Simulation summary

With TASK, we obtain for trigonal Rb4SeSO6 (space group P3m1) an electron effective mass of 2.74 m_e.

Calculations on ZnGa4P4S (space group R3m) with PBEsol (remark: doubtful) yield an electron effective mass of 0.33 m_e.

With PBEsol, we obtain for rhombohedral CuAlSi2O6 (space group R32) an electron effective mass of 0.35 m_e.

With HSE06, we obtain for LiInTe2 (space group P-3m1) an electron effective mass of 0.24 m_e.